PdK2Te2 [Immm] by r2SCAN+rVV10 -> ΔE_f -0.93 eV atom⁻¹
grandidierite (MgAl3SiO9B) by r²SCAN -> ΔE_f -3.14 eV atom⁻¹
VCuCaTe3 [P21/m] by r2SCAN+rVV10 -> ΔE_f -0.83 eV atom⁻¹
Ca7SnGe2N2 [Cmmm] by r²SCAN -> ΔE_f -0.88 eV atom⁻¹
InAgHf4 [Cmmm] by r²SCAN -> ΔE_f -0.14 eV atom⁻¹
Hf2FeSrN4 [Cmcm] by r²SCAN -> ΔE_f -1.39 eV atom⁻¹
Rb2LaBiSe4 [P2/m] by r2SCAN+rVV10 -> ΔE_f -1.50 eV atom⁻¹
Mg8LaCa3 [R3m] by r²SCAN -> ΔE_f -0.13 eV atom⁻¹
VEuF6 [R-3] by r2SCAN+U -> ΔE_f -3.57 eV atom⁻¹
Pt2Pd6Sb [Immm] by r²SCAN -> ΔE_f -0.14 eV atom⁻¹
Ni15Fe4Hf [P4/mmm] by r²SCAN -> ΔE_f -0.18 eV atom⁻¹
AgRhZr4 [P4/mmm] by r²SCAN -> ΔE_f -0.35 eV atom⁻¹
La7GeBi2N2 [I4/mmm] by r2SCAN+rVV10 -> ΔE_f -1.17 eV atom⁻¹
FeK3As2 [Ibam] by r2SCAN+rVV10 -> ΔE_f -0.43 eV atom⁻¹
La3Pd4Zn4 [C2/m] by r²SCAN -> ΔE_f -0.68 eV atom⁻¹
Mn3O4F2 [P-1] by r2SCAN+U -> ΔE_f -2.17 eV atom⁻¹
Zn3Zr3C [Fd-3m] by r²SCAN -> ΔE_f -0.56 eV atom⁻¹
CuRhZrHf [Amm2] by r²SCAN -> ΔE_f -0.52 eV atom⁻¹
CoMn2V [P4/mmm] by r²SCAN -> ΔE_f -0.17 eV atom⁻¹
RhNiAs4 [P21/c] by r²SCAN -> ΔE_f -0.34 eV atom⁻¹
Be2SrNa2F8 [R-3m] by r²SCAN -> ΔE_f -3.55 eV atom⁻¹
KPuO(PO4) [C2/c] by r2SCAN+U -> ΔE_f -2.92 eV atom⁻¹
ordered SnTe0.2Se0.8 [C2/m] by r2SCAN+rVV10 -> ΔE_f -0.40 eV atom⁻¹
LaRh3Si2 [Imma] by r²SCAN -> ΔE_f -1.12 eV atom⁻¹
Ga6Yb [P4/nbm] by r²SCAN -> ΔE_f -0.31 eV atom⁻¹
Mn3MgLa4O12 [P-1] by r2SCAN+U -> ΔE_f -3.10 eV atom⁻¹
IrCaGe2 [Immm] by r²SCAN -> ΔE_f -0.65 eV atom⁻¹
Co3LaP2 [Pmmn] by r²SCAN -> ΔE_f -0.77 eV atom⁻¹
LaGa [Pm-3m] by r²SCAN -> ΔE_f -0.62 eV atom⁻¹
Ga2Ag6La [P4/mmm] by r²SCAN -> ΔE_f -0.24 eV atom⁻¹
PuHgLi2Cl8 [P2/m] by r2SCAN+rVV10 -> ΔE_f -1.78 eV atom⁻¹
MoW3Te6Se2 [P-6m2] by r2SCAN+rVV10 -> ΔE_f -0.23 eV atom⁻¹